Simulation summary

NaSbF<sub>6</sub> (R-3, rhombohedral)
functional: r²SCAN
calculated density: 3.688 g/cm3
average nearest-neighbor distance: 1.941 angstrom
average nearest-neighbor distance at the 6-coordinate Sb site: 1.896 angstrom

CuGaC<sub>4</sub>P<sub>2</sub>N<sub>2</sub> (Cmm2, orthorhombic)
functional: r²SCAN
calculated density: 1.889 g/cm3
average nearest-neighbor distance: 1.464 angstrom
a-axis length: 8.277 angstrom
length of lattice vector b: 9.572 angstrom
unit cell dimension c: 6.019 angstrom
mean shortest distance from N to any other atom: 1.153 angstrom

Rh<sub>4</sub>Fe (I4/m, tetragonal)
functional: r²SCAN
remark: not the ground state
calculated density: 11.46 g/cm3
average nearest-neighbor distance: 2.652 angstrom
a-axis length: 5.968 angstrom
unit cell dimension c: 3.805 angstrom
average nearest-neighbor distance at the 12-coordinate Fe site: 2.675 angstrom

ordered InP<sub>0.8</sub>Sb<sub>0.2</sub> (I-4, tetragonal)
functional: r²SCAN
calculated density: 4.967 g/cm3
average nearest-neighbor distance: 2.585 angstrom
a-axis length: 9.530 angstrom
unit cell dimension c: 6.036 angstrom
average nearest-neighbor distance at the 4-coordinate P site: 2.571 angstrom

CdZn2STeSe (C2, No. 5)
functional: r²SCAN
calculated density: 5.252 g/cm3
average nearest-neighbor distance: 2.480 angstrom
a-axis length: 5.863 angstrom
length of lattice vector b: 17.72 angstrom
unit cell dimension c: 5.866 angstrom
lattice angle β of the conventional cell: 90.66 deg

ZrMo<sub>2</sub>Se<sub>8</sub> (C2/m, monoclinic)
functional: r²SCAN+D3(BJ)
calculated density: 5.430 g/cm3
average nearest-neighbor distance: 2.439 angstrom
a-axis length: 11.03 angstrom
length of lattice vector b: 7.653 angstrom
unit cell dimension c: 6.751 angstrom
lattice angle β of the conventional cell: 100.9 deg

Mg<sub>3</sub>Ge<sub>2</sub>CN<sub>6</sub> (C2/m, monoclinic)
functional: r²SCAN
calculated density: 3.550 g/cm3
average nearest-neighbor distance: 1.678 angstrom
a-axis length: 5.642 angstrom
length of lattice vector b: 10.07 angstrom
unit cell dimension c: 5.237 angstrom
lattice angle β of the conventional cell: 98.73 deg

InGaAlSb<sub>3</sub> (P3m1, trigonal)
functional: r²SCAN
calculated density: 5.131 g/cm3
average nearest-neighbor distance: 2.690 angstrom
a-axis length: 4.443 angstrom
unit cell dimension c: 10.92 angstrom
average nearest-neighbor distance at the 4-coordinate Sb site: 2.725 angstrom

As2S2Se (R3m)
functional: r²SCAN+D3(BJ)
calculated density: 4.629 g/cm3
average nearest-neighbor distance: 2.566 angstrom
a-axis length: 3.655 angstrom
unit cell dimension c: 27.25 angstrom
average nearest-neighbor distance at the 6-coordinate As site: 2.611 angstrom

InBPSb (Pmm2)
functional: r²SCAN
calculated density: 5.367 g/cm3
average nearest-neighbor distance: 2.330 angstrom
a-axis length: 3.255 angstrom
length of lattice vector b: 3.514 angstrom
unit cell dimension c: 15.06 angstrom
average nearest-neighbor distance at the 4-coordinate B site: 2.063 angstrom

ZnGeSb (P-3m1, trigonal)
functional: r²SCAN
calculated density: 5.360 g/cm3
average nearest-neighbor distance: 2.579 angstrom
a-axis length: 4.396 angstrom
unit cell dimension c: 9.617 angstrom
average nearest-neighbor distance at the 4-coordinate Zn site: 2.682 angstrom

CaF2-type NiSi<sub>2</sub>, (001)-plane biaxial strain: +2%
functional: r²SCAN
calculated density: 4.822 g/cm3
average nearest-neighbor distance: 2.343 angstrom
shortest Ni nearest-neighbour distance: 2.343 angstrom
longest Ni–neighbour distance in the first coordination sphere: 2.343 angstrom
strain perpendicular to the (001) plane: -2.536 %
lab value: unstrained NiSi2 (cubic, Fm-3m): density 4.83 g/cm³ (298 K)

Ti<sub>3</sub>TaCN<sub>3</sub> (P4/mmm, tetragonal)
functional: r²SCAN
calculated density: 7.901 g/cm3
average nearest-neighbor distance: 2.148 angstrom
a-axis length: 4.296 angstrom
unit cell dimension c: 4.311 angstrom
average nearest-neighbor distance at the 6-coordinate Ta site: 2.151 angstrom

Al2S2IBr (P1)
functional: HSE06+D3
calculated density: 2.994 g/cm3
average nearest-neighbor distance: 2.310 angstrom
mean shortest distance from I to any other atom: 2.458 angstrom

Pd<sub>2</sub>SO (Fmmm, orthorhombic)
functional: r²SCAN
calculated density: 7.003 g/cm3
average nearest-neighbor distance: 2.165 angstrom
a-axis length: 6.488 angstrom
length of lattice vector b: 6.527 angstrom
unit cell dimension c: 11.69 angstrom
avg. distance from O to its 4 NNs: 2.143 angstrom

SrAgZnGa2 (I-4m2)
functional: r²SCAN
calculated density: 6.320 g/cm3
average nearest-neighbor distance: 2.750 angstrom
a-axis length: 4.447 angstrom
unit cell dimension c: 10.64 angstrom
average nearest-neighbor distance at the 4-coordinate Ag site: 2.616 angstrom

TiNi2Ge (P63/mmc)
functional: r²SCAN
calculated density: 7.650 g/cm3
average nearest-neighbor distance: 2.425 angstrom
a-axis length: 3.947 angstrom
unit cell dimension c: 7.656 angstrom
average nearest-neighbor distance at the 8-coordinate Ti site: 2.594 angstrom

C<sub>3</sub>IN (P2<sub>1</sub>/m, monoclinic)
functional: HSE06+D3
calculated density: 2.539 g/cm3
average nearest-neighbor distance: 1.343 angstrom
a-axis length: 5.619 angstrom
length of lattice vector b: 6.882 angstrom
unit cell dimension c: 6.001 angstrom
lattice angle β of the conventional cell: 94.27 deg

Mo<sub>3</sub>Cu (Cmmm, orthorhombic)
functional: r²SCAN
calculated density: 9.865 g/cm3
average nearest-neighbor distance: 2.640 angstrom
a-axis length: 3.204 angstrom
length of lattice vector b: 4.276 angstrom
unit cell dimension c: 8.634 angstrom
average nearest-neighbor distance at the 14-coordinate Mo site: 2.868 angstrom

MoSiSb (I4mm, tetragonal)
functional: r²SCAN
calculated density: 7.978 g/cm3
average nearest-neighbor distance: 2.667 angstrom
a-axis length: 3.365 angstrom
unit cell dimension c: 9.037 angstrom
average nearest-neighbor distance at the 10-coordinate Si site: 2.838 angstrom

Ti<sub>5</sub>Nb<sub>3</sub> (P4/mmm, tetragonal)
functional: r²SCAN
calculated density: 6.176 g/cm3
average nearest-neighbor distance: 2.819 angstrom
a-axis length: 3.441 angstrom
unit cell dimension c: 11.77 angstrom
average nearest-neighbor distance at the 8-coordinate Ti site: 2.852 angstrom

CdCuSi (F-43m, cubic)
functional: r²SCAN
calculated density: 6.413 g/cm3
average nearest-neighbor distance: 2.579 angstrom
a-axis length: 5.956 angstrom
average nearest-neighbor distance at the 4-coordinate Cd site: 2.579 angstrom

ordered MgSe<sub>0.5</sub>S<sub>0.5</sub> (P3m1, trigonal), m/n superlattice, m = 4, n = 4
functional: r²SCAN
calculated density: 2.724 g/cm3
average nearest-neighbor distance: 2.489 angstrom
a-axis length: 4.118 angstrom
unit cell dimension c: 26.50 angstrom
avg. distance from Se to its 4 NNs: 2.548 angstrom
avg. distance from S to its 4 NNs: 2.473 angstrom

RbCdIrBrCl5 (P1)
functional: HSE06
calculated density: 3.846 g/cm3
average nearest-neighbor distance: 2.503 angstrom
a-axis length: 6.559 angstrom
length of lattice vector b: 6.646 angstrom
unit cell dimension c: 7.374 angstrom
avg. distance from Cl to its 2 NNs: 2.502 angstrom

SnGeMo2O8 (Imm2)
functional: r²SCAN
remark: not the ground state
calculated density: 6.392 g/cm3
average nearest-neighbor distance: 1.946 angstrom
a-axis length: 6.519 angstrom
length of lattice vector b: 6.527 angstrom
unit cell dimension c: 6.243 angstrom
avg. distance from Sn to its 6 NNs: 2.054 angstrom

WPt<sub>2</sub>Ni (I4/mmm, tetragonal)
functional: r²SCAN
calculated density: 18.69 g/cm3
average nearest-neighbor distance: 2.691 angstrom
a-axis length: 3.806 angstrom
unit cell dimension c: 7.761 angstrom
average nearest-neighbor distance at the 12-coordinate W site: 2.709 angstrom

CoRh7 (Fm-3m)
functional: r²SCAN
remark: not the ground state
calculated density: 11.98 g/cm3
average nearest-neighbor distance: 2.673 angstrom
a-axis length: 7.561 angstrom
average nearest-neighbor distance at the 12-coordinate Rh site: 2.673 angstrom

LiSrBi (P6<sub>3</sub>/mmc, hexagonal)
functional: HSE06
calculated density: 5.701 g/cm3
average nearest-neighbor distance: 3.058 angstrom
a-axis length: 4.879 angstrom
unit cell dimension c: 8.576 angstrom
average nearest-neighbor distance at the 3-coordinate Bi site: 2.817 angstrom

BaSr<sub>2</sub>Pb<sub>3</sub>S<sub>6</sub> (C2/m, monoclinic)
functional: r²SCAN
calculated density: 5.536 g/cm3
average nearest-neighbor distance: 2.976 angstrom
a-axis length: 7.462 angstrom
length of lattice vector b: 12.91 angstrom
unit cell dimension c: 7.439 angstrom
lattice angle β of the conventional cell: 109.5 deg

Au3Ga3SSe5 (Cm)
functional: r²SCAN+D3(BJ)
calculated density: 6.946 g/cm3
average nearest-neighbor distance: 2.409 angstrom
a-axis length: 15.80 angstrom
length of lattice vector b: 3.740 angstrom
unit cell dimension c: 12.61 angstrom
lattice angle β of the conventional cell: 128.0 deg

Ir2Al2Ge (P-3m1)
functional: r²SCAN
calculated density: 10.89 g/cm3
average nearest-neighbor distance: 2.501 angstrom
a-axis length: 4.153 angstrom
unit cell dimension c: 5.215 angstrom
average nearest-neighbor distance at the 11-coordinate Ir site: 2.675 angstrom

Pt2CuGa (I4/mmm)
functional: r²SCAN
calculated density: 15.60 g/cm3
average nearest-neighbor distance: 2.652 angstrom
a-axis length: 4.000 angstrom
unit cell dimension c: 6.963 angstrom
average nearest-neighbor distance at the 12-coordinate Ga site: 2.711 angstrom